{"compound": "Nb (110) (Im-3m)/MgO (100) (Fm-3m) interface, coincidence cell 2", "method": "r2SCAN+rVV10", "remark": "this method failed a lab check: work of separation", "interfacial work of separation [J/m^2]": 0.758}